DFT results

HfSSe, nanosheet, two layers, parallel, Se over Hf; DFT-PBEsol (remark: doubtful); electron affinity: 5.23 eV
ordered Sn0.5Ge0.5S0.25Se0.75 in #6, 4 + 4 superlattice; r2SCAN+rVV10; avg. distance from Ge to its 3 NNs: 2.553 Å; avg. distance from Sn to its 3 NNs: 2.717 Å